Formula & Space group & System & Method & Calculated energy band gap [eV] \\
\hline
rhombohedral Ag1 C1 O3 & R-3c & - & hybrid DFT (HSE06) & 0.00 \\
Ti3RuCoCu & I4/mmm & +1.5% biaxial strain in the (001) plane, other dimensions held & DFT (r2SCAN) & 0.00 \\